Simulation summary

coincidence interface of IrAl(110) with Ta-terminated WC-type TaN(0001), matched at 9:16 surface cells, rotated by 5.9°, TaN strained by -0.4% and -4.2%; r2SCAN+rVV10 (remark: not checked against measurements; an idealized interface; the partner is strained, as a thick film wouldn't be); W_sep for cleavage within the IrAl, interfacial IrAl layer left on the interface: 4.5 J/m2